Calculated properties

formula	system	functional	remark	chain tilt angle from the surface normal [°]
bare Rh(111)	ordered monolayer of the carboxylic acid C7H6O2 (R-COOH → RCOO* + ½ H2, R = phenyl), 3.22 molecules per nm², 1 per cell	rev-vdW-DF2	this kind of calculation missed its lab check; such tilts were far too large	2
bare Ni(111)	ordered monolayer of the alkyne C20H38 (R-C≡CH → RCC* + ½ H2, R = octadecyl), 4.81 molecules per nm², 1 per cell	rev-vdW-DF2	this kind of calculation missed its lab check; such tilts were far too large	34
bare β-Ga2O3(010)	ordered monolayer of the amine C4H11N (R-NH2 → RNH2*, R = butyl), 1.46 molecules per nm², 1 per cell	rev-vdW-DF2	this kind of calculation missed its lab check; such tilts were far too large	78
bare Au(111)	ordered monolayer of the phosphonic acid C11H25O3P (R-PO(OH)2 → RPO3H* + ½ H2, R = undecyl), 3.43 molecules per nm², 1 per cell	rev-vdW-DF2	this kind of calculation missed its lab check; such tilts were far too large; without the herringbone reconstruction	53